r2SCAN run on CrCoPt2 (I4/mmm) finished: maximum local spin magnetic moment μ_spin within a sphere = 2.97 μB
r2SCAN+rVV10 run on MnIn2Se2S2 (R3m) finished: maximum local spin magnetic moment μ_spin within a sphere = 4.09 μB
r2SCAN+U run on La2CuPtO6 (P21/m) finished: maximum local spin magnetic moment μ_spin within a sphere = 0.61 μB, mean spin splitting ⟨ΔE_s⟩ of the filled bands (topmost 1 eV) = 0.013 eV, average spin splitting in the lowest 1 eV of unoccupied states = 0.004 eV, energy of the lowest competing magnetic order relative to the lowest altermagnetic order = -0.2 meV per magnetic atom
r2SCAN+U+rVV10 run on CuAsF5 (C2/c) finished: maximum local spin magnetic moment μ_spin within a sphere = 0.79 μB, mean spin splitting ⟨ΔE_s⟩ of the filled bands (topmost 1 eV) = 0.037 eV, average spin splitting in the lowest 1 eV of unoccupied states = 0.006 eV, energy of the lowest competing magnetic order relative to the lowest altermagnetic order = 0.0 meV per magnetic atom
r2SCAN run on SnRuSbO6 (P42nm) finished: maximum local spin magnetic moment μ_spin within a sphere = 0.64 μB, energy of the lowest competing magnetic order relative to the lowest altermagnetic order = -1.6 meV per magnetic atom
r2SCAN+rVV10 run on RbTl3Pu2Se6 (C2/m) finished: maximum local spin magnetic moment μ_spin within a sphere = 4.55 μB
r2SCAN run on SrFeAl4 (Pmma) finished: maximum local spin magnetic moment μ_spin within a sphere = 1.64 μB
r2SCAN run on Ta2Cr4Al3C3 (C2/c) finished: maximum local spin magnetic moment μ_spin within a sphere = 1.15 μB, energy of the lowest competing magnetic order relative to the lowest altermagnetic order = -39 meV per magnetic atom
r2SCAN run on Na2Os4O7(SeO3)4 (P-1) finished: maximum local spin magnetic moment μ_spin within a sphere = 0.81 μB
r2SCAN+U run on Rb2Cu(CO3)2 (C2/m) finished: maximum local spin magnetic moment μ_spin within a sphere = 0.66 μB
r2SCAN run on CsBaHgF6 (Imma) finished: maximum local spin magnetic moment μ_spin within a sphere = 0.32 μB, mean spin splitting ⟨ΔE_s⟩ of the filled bands (topmost 1 eV) = 0.004 eV, average spin splitting in the lowest 1 eV of unoccupied states = 0.017 eV, energy of the lowest competing magnetic order relative to the lowest altermagnetic order = 0.4 meV per magnetic atom
r2SCAN+U run on Ba2LaFe3O8 (P4/mmm) finished: maximum local spin magnetic moment μ_spin within a sphere = 3.88 μB
r2SCAN run on Gd2W4O15 (P-1) finished: maximum local spin magnetic moment μ_spin within a sphere = 6.87 μB
r2SCAN+U run on AgCr(SeO3)2 (Pna21) finished: maximum local spin magnetic moment μ_spin within a sphere = 2.43 μB, mean spin splitting ⟨ΔE_s⟩ of the filled bands (topmost 1 eV) = 0.015 eV, average spin splitting in the lowest 1 eV of unoccupied states = 0.028 eV, energy of the lowest competing magnetic order relative to the lowest altermagnetic order = 0.2 meV per magnetic atom
r2SCAN run on MoPt6Zn (P4/mmm) finished: maximum local spin magnetic moment μ_spin within a sphere = 0.59 μB
r2SCAN run on Y2CoP (Amm2) finished: maximum local spin magnetic moment μ_spin within a sphere = 1.45 μB